First-principles data

monoclinic NNbO3Zr [P2_1, #4], neutral O vacancy (next to 1 Nb and 2 Zr), 24-atom supercell by r2SCAN => calculated maximum gap around the Fermi energy 2.096 eV, calculated HOMO-LUMO gap 0.448 eV